{"formula": "aqueous conversion of [NbO(C3H2O4)(C3H3O4)(H2O)2] (distorted pentagonal bipyramidal, singlet, ligand bound by 4 carboxyl O, protonated at carboxyl O) to [NbO(C3H3O4)(C3H4O4)(OH)2] (octahedral, singlet, ligand bound by 3 carboxyl O, protonated at carboxyl O ×3)", "case": "balanced by liquid water; ligand, in any protonation state: malonate", "xc": "PBE0-D3(BJ)/SMD//B3LYP-D4 with no outer waters", "remark": "not checked against measurements", "standard Gibbs energy change at 25 °C [kJ/mol]": 0.4}
{"formula": "aqueous conversion of [Ba(NO3)(H2O)8]⁺ (capped square antiprismatic, singlet, ligand bound by 1 O) to [Ba(NO3)(H2O)6]⁺ (dodecahedral, singlet, ligand bound by 2 O)", "case": "balanced by liquid water; ligand, in any protonation state: nitrate", "xc": "PBE0-D3(BJ)/SMD//B3LYP-D4 with no outer waters", "remark": "not checked against measurements", "standard Gibbs energy change at 25 °C [kJ/mol]": -12.3}